DFT results

[r2SCAN] Cd2BeO3 (Cmc21), (100) surface, ending in BeO over O, from the bulk band edges: valence band maximum below the vacuum level = 6.80 eV
[r2SCAN] Ge4Se3S(110) surface (Pmn2_1), outermost layer Se, subsurface Ge, from the bulk band edges: valence band maximum below the vacuum level = 4.79 eV
[r²SCAN+rVV10] BaLiSb(10-12) surface (P6_3/mmc), outermost layer LiSb, subsurface 2 Ba, from the bulk band edges: valence band maximum below the vacuum level = 3.46 eV
[r²SCAN+U] MoVCrO7(011) surface (P-1), outermost layer O, subsurface O, V and O, from the bulk band edges: valence band maximum below the vacuum level = 8.34 eV
[HSE06] luzonite AlGa3As4(100) surface (P-43m), outermost layer half a layer of Ga, subsurface 2 As, from the bulk band edges: valence band maximum below the vacuum level = 5.12 eV
[HSE06] BaCe(CO3)2F (R-3m), (0001) surface, ending in half a plane of Ba over F, from the bulk band edges: valence band maximum below the vacuum level = 3.60 eV
[HSE06] tellurium pentoxide(102) surface (P2_1), outermost layer TeO, subsurface 3 O, from the bulk band edges: valence band maximum below the vacuum level = 7.88 eV
[r2SCAN] Ca4P2O (I4/mmm), (103) surface, ending in half a plane of Ca over P, from the bulk band edges: valence band maximum below the vacuum level = 2.22 eV
[r2SCAN] PrSiP3 (Pna21), (100) surface, ending in 2 P over Si, from the bulk band edges (remark: 4f levels left out): valence band maximum below the vacuum level = 4.70 eV
[HSE06] sulvanite-type copper vanadium telluride(111) surface, outermost layer 3 Cu, subsurface 4 Te, from the bulk band edges: valence band maximum below the vacuum level = 5.96 eV
[r2SCAN] PdBi2Li8O10(001) surface (C2/m), outermost layer Li, subsurface O, from the bulk band edges: valence band maximum below the vacuum level = 5.51 eV
[r2SCAN] BiInPd2Ti2(211) surface (I-42d), outermost layer half a layer of TiIn, subsurface Pd, TiBi and Pd, from the bulk band edges: valence band maximum below the vacuum level = 4.31 eV
[HSE06] CoNd2BaS5(001) surface (I4/mcm), outermost layer half a layer of S, subsurface Nd2S, from the bulk band edges (remark: 4f levels left out): valence band maximum below the vacuum level = 6.60 eV
[r2SCAN] PdGeF6(10-11) surface (R-3), outermost layer half a layer of Pd, subsurface F, from the bulk band edges: valence band maximum below the vacuum level = 9.39 eV
[r²SCAN+rVV10] ZnCaSrSbAs(100) surface (Cmc2_1), outermost layer ZnCaSrSbAs, subsurface ZnCaSrSbAs, from the bulk band edges: valence band maximum below the vacuum level = 3.63 eV
[HSE06] Al3InP4(100) surface (P-43m), outermost layer half a layer of InAl, subsurface 2 P, from the bulk band edges: valence band maximum below the vacuum level = 5.95 eV
[r2SCAN] MnCa3N3(001) surface (Cmcm), outermost layer MnCa3N3, subsurface MnCa3N3, from the bulk band edges: valence band maximum below the vacuum level = 3.15 eV
[r2SCAN] AlGa3O6(001) surface (P-1), outermost layer 2 O, subsurface GaAl, from the bulk band edges: valence band maximum below the vacuum level = 8.33 eV
[r2SCAN] barium hexafluoroiridate(IV) (R-3), (10-10) slab, outermost layer F, subsurface half a layer of F and F, from the bulk band edges: valence band maximum below the vacuum level = 6.79 eV
[r2SCAN] half-Heusler SnPtTh(111) surface, outermost layer Th, subsurface Pt, from the bulk band edges: valence band maximum below the vacuum level = 2.58 eV
[HSE06] Cd8Te7Se(210) surface (F-43m), outermost layer half a layer of Te, subsurface Cd, from the bulk band edges: valence band maximum below the vacuum level = 6.23 eV
[r²SCAN+rVV10] Mo2WSe2S4(0001) surface (P3m1), outermost layer S, subsurface Mo, S and S, from the bulk band edges: valence band maximum below the vacuum level = 5.39 eV
[HSE06] C24H24Cl6Cu2N4O8(01-1) surface (P-1), outermost layer Cl, subsurface HCl, Cl, half a layer of C2H2, CH2 and H, from the bulk band edges: valence band maximum below the vacuum level = 6.95 eV
[r2SCAN] SrCaCuP2O8(01-1) surface (P-1), outermost layer O, subsurface O and CuO2, from the bulk band edges: valence band maximum below the vacuum level = 6.39 eV
[r2SCAN] alpha-magnesium diphosphate(010) surface, outermost layer Mg, subsurface Mg and 2 O, from the bulk band edges: valence band maximum below the vacuum level = 6.69 eV
[HSE06] TKPP(10-10) surface (P6_3/mmc), outermost layer 2 K (out of K2P2O), subsurface 2 O, P2O (out of K2P2O) and 4 O, from the bulk band edges: valence band maximum below the vacuum level = 5.86 eV
[r2SCAN] Hf2Ba3O7(100) surface (I4/mmm), outermost layer Hf2Ba3O7, subsurface Hf2Ba3O7, from the bulk band edges: valence band maximum below the vacuum level = 4.60 eV
[r2SCAN] NaPb2IO6 (P21/c), (100) surface, ending in half a plane of Na over O, from the bulk band edges: valence band maximum below the vacuum level = 5.08 eV
[r²SCAN+rVV10] AlSr2GeP(100) surface (P2_1/m), outermost layer SrP, subsurface Sr, from the bulk band edges: valence band maximum below the vacuum level = 3.08 eV
[r²SCAN+U] VCsF4(010) surface (P2/c), outermost layer Cs, subsurface Cs and 4 F, from the bulk band edges: valence band maximum below the vacuum level = 3.58 eV
[HSE06] Na2S2O6·2H2O (Pnma), (001) surface, ending in 2 H over O, from the bulk band edges: valence band maximum below the vacuum level = 8.29 eV
[HSE06] InSiO3(10-10) surface (P-31m), outermost layer 2 O, subsurface Si, from the bulk band edges: valence band maximum below the vacuum level = 8.28 eV